First-principles data

perovskite CaTiO<sub>3</sub> with 1 Mg_Ti and 1 W_Ti substitutions in 8 formula units, most favorable arrangement found, P1 symmetry, no external stress / LDA (remark: not checked against measurements) / theoretical E<sub>gap</sub>: 1.85 eV
beryllium and silicon co-doped zinc blende AlN, 8.33 at.% Be and 8.33 at.% Si on the cation sublattice, relaxed lattice parameters and positions (zero stress), one Al<sub>40</sub>Be<sub>4</sub>Si<sub>4</sub>N<sub>48</sub> SQS, no configurational averaging / r²SCAN+rVV10 (remark: the same calculation in HSE06 missed its lab check) / theoretical E<sub>gap</sub> (counting any defect levels): 3.30 eV